## ordered Ge1.5Si1.5C2 (Imm2)
DFT (r2SCAN) results
lattice constant a: 3.268 Å
lattice constant b: 3.302 Å
lattice constant c: 23.82 Å